First-principles data

Sc8P3Te3S [R-3m, no. 166]
functional: DFT-r2SCAN
cell length a: 7.682 Å
unit cell dimension c: 19.74 Å

LiSeAsS [Cm, no. 8], Ge dopant on an As site, 1 in 8
functional: PET-MAD-S 1.6 (machine-learned potential)
remark: doubtful: the cell's symmetry or starting geometry may have kept it from a lower structure
substitution energy E_sub: -0.16 eV

Zn2SrCs2Se4 [C2/m, no. 12], (010) slab, 6.3 Å film
functional: DFT-PBEsol
calculated Eg^dir: 0.703 eV

Ga5NiPdSr [Imm2, no. 44], (010) slab, 10.7 Å film
functional: DFT-HSE06
workfunction: 3.84 eV